RbIn2TlSe4 (P-6m2)
functional: PET-OMAD-S (machine-learned potential)
remark: without LO-TO splitting
maximum zone-center phonon frequency (no LO-TO splitting): 200 cm-1

CdZn$_{4}$S$_{2}$Se$_{3}$ (Imm2)
functional: DFT-PBEsol
remark: without LO-TO splitting
maximum zone-center phonon frequency (no LO-TO splitting): 308 cm-1

AuAlF$_{5}$ (P4/n)
functional: rVV10
remark: without LO-TO splitting
maximum zone-center phonon frequency (no LO-TO splitting): 728 cm-1

RuGe$_{2}$ (P4/mmm)
functional: DFT-PBEsol
remark: without LO-TO splitting
maximum zone-center phonon frequency (no LO-TO splitting): 313 cm-1